{"formula": "180° domain wall on the (010) plane of Pca2_1 Hf0.750Zr0.250O2", "case": "tetragonal mode changing sign across the wall, no offset between polar layers, locally Pbca, one random occupation of a 168-site cell", "xc": "r²SCAN+rVV10", "remark": "not checked against measurements", "mean domain-wall migration barrier for a flat wall moving one step, oxygen staying in its cation tetrahedron [mJ/m²]": 636}